Crystal  Symmetry  System  Theory  Density of electronic states g(E) within roughly 0.2 eV on either side of the Fermi level [states/eV per atom]
VTiC2  No. 123  (110) slab, 6.3 Å film  r²SCAN  0.302